| Compound | Symmetry | Case | Theory | Remark | Result |
|---|---|---|---|---|---|
| YbNi4Cd | F-43m | - | r²SCAN | the magnetic order is undecided | largest atomic moment 0.36 μB; magnetisation 0.20 T; size of the spin polarisation at Fermi level 79 % |
| BaSrO2 | R-3m | (10-14) surface | r²SCAN | - | surface energy 0.47 J/m2 |